Computed values

HSE06 gives pyrite iridium disulphide a theoretical electronic band gap of 0.00 eV. Measurements on IrS2 (Pnma) find an optical gap of 0.9 eV (300 K, direct).

HISS gives Mo2WPt6Cu3 (Cmmm) (-1% biaxial strain in the (001) plane) a theoretical electronic band gap of 0.00 eV.